Compound  Space group  Functional  Result
HfPd2Pt5  Fmmm  r²SCAN  electron occupation of the 5d subshell per hafnium atom 2.8; barycentre of the filled part of the Hf 5d band referenced to the Fermi energy -3.66 eV; electron occupation of the 4d subshell per palladium atom 9.3; barycentre of the filled part of the Pd 4d band referenced to the Fermi energy -2.70 eV; electron occupation of the 5d subshell per platinum atom 8.9; barycentre of the filled part of the Pt 5d band referenced to the Fermi energy -3.34 eV
LiCu₂VSe₄  P4̄2m  HSE  calculated minimum direct energy gap 1.80 eV; calculated SOC-corrected band gap 1.61 eV
Ag₃AlS₃  P2₁/c  r²SCAN  formation energy -0.53 eV per atom
C₄H₄CuN₄O₆  Pmna  r2SCAN+rVV10  formation energy -0.22 eV per atom
V₃OF₅  C2/m  r2SCAN+U  elastic constant C44 30.4 GPa; elastic constant C55 74.8 GPa; elastic constant C66 29.1 GPa; elastic constant C15 -16.0 GPa; elastic constant C25 42.5 GPa; elastic constant C35 -8.1 GPa
CaAgAu4In2  R-3m  r²SCAN  Ag–Au nearest-neighbor distance 2.82 Å; Au–In nearest-neighbor distance 2.83 Å; Ca–Au nearest-neighbor distance 3.09 Å
MoTeSe  P-3m1  r2SCAN+rVV10  electron occupation of the 4d subshell per molybdenum atom 5.3; centre of gravity of the occupied Mo 4d states with respect to the top of the valence band -2.91 eV; electron occupation of the 5s subshell per tellurium atom 1.8; centre of gravity of the occupied Te 5s states with respect to the top of the valence band -11.85 eV; electron occupation of the 5p subshell per tellurium atom 4.1; centre of gravity of the occupied Te 5p states with respect to the top of the valence band -3.66 eV
BaSnGe  P3m1  r2SCAN with spin–orbit coupling  SOC-induced valence-band spin splitting 37 meV; conduction band spin-splitting energy 96 meV
Nb₆MnFe  I4/mmm  r²SCAN  volume scaling exponent of the magnetic moment 2.66; inverse volume compressibility 142 GPa
SrPbBr₄  C2/m  r2SCAN+rVV10  volume 35.8 Å3/atom
Ag₂Zn₃  C2/m  r²SCAN  volume-normalised absorption cross-section of a small spherical particle in water over 400–700 nm 14 μm²/μm³; volume-normalised absorption cross-section of a small spherical particle in water over 700–1350 nm 2.7 μm²/μm³
Ca₄ZnIn  C2/c  r²SCAN  formation energy -0.28 eV per atom
KIO₂F₂  Pca2₁  r²SCAN  electron occupation of the 2p subshell per fluorine atom 5.6; centre of gravity of the occupied F 2p states with respect to the top of the valence band -3.07 eV
Rb₄NpI₇  C2/m  r2SCAN+U  centre of gravity of the occupied I 5p states with respect to the top of the valence band -1.30 eV
C₁₂H₈Br₂N₂O₂Os  Pc  r2SCAN+rVV10  calculated smallest same-k valence-to-conduction gap with SOC 2.02 eV
K₂NaIrO₄  I4̄  r²SCAN  average Bader volume of K 18.7 Å^3; average Bader volume of Na 9.6 Å^3; average Bader volume of Ir 19.3 Å^3; average Bader volume of O 16.8 Å^3
CaPd₃Ge  P4mm  r²SCAN  CIELAB lightness L* 82; a* value -3; b* value 6; C* value in CIELAB color space 7
C₆H₇AuN₄  P1̄  r2SCAN+rVV10  E_hull 246 meV atom⁻¹; cohesive energy 4.71 eV per atom; ρ 2.80 g/cm3; ΔH_f (incl. SOC) 0.045 eV per atom
Hf₂FeCoRh₂Al₂  P4̄m2  r²SCAN  elastic constant C11 334 GPa; elastic constant C12 111 GPa; elastic constant C13 128 GPa; elastic constant C33 316 GPa; elastic constant C44 113 GPa; elastic constant C66 94.6 GPa
Na₄GeSe₄·14H₂O  C2  r2SCAN+rVV10  average Bader volume of Na 8.3 Å^3; average Bader volume of Ge 15.3 Å^3; average Bader volume of O 19.1 Å^3; average Bader volume of H 2.4 Å^3; average Bader volume of Se 36.8 Å^3
Ac₂MnO₂Se₂  P4̄m2  r²SCAN  density of states effective mass for electrons 0.88 m0; N_c at 300 K 2.1e+19 cm⁻³; ΔE to next CB (same spin) 0.24 eV; hole eff. mass 2.6 m0; valence-band density-of-states effective mass 7.2 m0; effective density of states in the valence band at 300 K 4.8e+20 cm⁻³
C4H3N3O4Zn  Pca21  r2SCAN+rVV10  elastic constant C11 25.2 GPa; elastic constant C12 11.6 GPa; elastic constant C13 15.5 GPa; elastic constant C22 25.7 GPa; elastic constant C23 18.9 GPa; elastic constant C33 50.3 GPa
LaMg₂Ru  Cmcm  r²SCAN  bulk modulus 49 GPa
NaCdInBr₄  P2₁/m  r2SCAN+rVV10  formation energy -1.10 eV per atom
Rh2HfAl  P4/mmm  r²SCAN  density of states at the Fermi level with spin-orbit coupling 0.40 per eV per atom; atomisation energy per atom including spin-orbit effects 6.05 eV per atom
BaCu₂S₂  P3̄m1  r²SCAN  V_zz(Ba) -10.1 ×10²¹ V/m²; electric field gradient asymmetry η at the barium nucleus 0.00; absolute value of eQV_zz/h at the barium nucleus 57.7 MHz; highest pure quadrupole resonance frequency of barium 28.9 MHz; V_zz(Cu) 1.65 ×10²¹ V/m²; electric field gradient asymmetry η at the copper nucleus 0.00
C₁₂H₁₈N₂O₄  P2₁  r2SCAN+rVV10  electron occupation of the 2p subshell per nitrogen atom 3.2; centre of gravity of the occupied N 2p states with respect to the top of the valence band -4.82 eV
LaRhPt2Ga4  R-3m  r²SCAN  real part of the dielectric constant at a wavelength of 633 nm -0.76; imaginary part of the dielectric function at 633 nm 14
Nb₃Mn₃Ge₂Si  P6̄2m  r²SCAN  modulus of rigidity 101 GPa; Young's modulus E 250 GPa; lateral contraction ratio ν 0.24; ρ 7.55 g/cm3; inverse volume compressibility 159 GPa; elastic anisotropy index Aᵁ 0.34
Zr₂PdPtAl₂  P6̄m2  r²SCAN  electron occupation of the 4d subshell per zirconium atom 3.1; barycentre of the filled part of the Zr 4d band referenced to the Fermi energy -2.39 eV; electron occupation of the 4d subshell per palladium atom 9.2; barycentre of the filled part of the Pd 4d band referenced to the Fermi energy -3.80 eV; electron occupation of the 5d subshell per platinum atom 8.9; barycentre of the filled part of the Pt 5d band referenced to the Fermi energy -4.07 eV
Fe₆GaSi  P4/mmm  r²SCAN  NN Fe–Fe separation 2.53 Å; Fe–Si nearest-neighbor distance 2.53 Å; Fe–Ga nearest-neighbor distance 2.55 Å
Ca₂Ni₄RhGe₃  P4̄m2  r²SCAN  μ_Rh 0.22 μ_B